First-principles data

With ωB97X-V, we obtain for a reaction intermediate of Co(CH₂CHCH₂)(CO)₃ + TiCl₄ → CoCl(CO)₃ + Ti(CH₂CHCH₂)Cl₃ (ligand exchange, gas phase) (singlet spin state, old bonds retained alongside the new) a r(Co–C) of the scissile bond of 2.04 Å, a MBO(Co–C) for the bond broken during the reaction of 0.96, a r(Ti–Cl) of the scissile bond of 2.34 Å, a MBO(Ti–Cl) for the bond broken during the reaction of 0.79, a d(Co–Cl) for the bond formed by the reaction of 2.31 Å and a Mayer bond order of the Co–Cl bond formed in the reaction of 0.49.